Calculated properties

crystal  symmetry  case  method  result
monoclinic Pb3CdSeTe3  Cm  at 6 GPa  DFT-PBEsol  volume 27.6 Å³/atom
trigonal Ti3VS3Se5  P3m1  +3% uniaxial deformation along [1-100], cell otherwise fixed  rev-vdW-DF2  net moment 0.06 μB/atom
trigonal Pb5SnS3Te3  P3m1  under uniaxial strain of -1.2% in the [0001] direction  DFT-PBEsol  energy relative to the unstrained cell 0.638 meV/atom; uniaxial stress, positive in tension -0.537 GPa
tetragonal Ag-Cu-Sn compound Ag2CuSn  P4/mmm  -  PET-OMat-S (machine-learned potential)  volume 17.9 Å³/atom